Calculated properties

Within r2SCAN, a substitutional vanadium impurity at the calcium site in K2NiF4-type dicalcium silicate (substitution level 1/10) is found to have a substitution energy of 3.7 eV.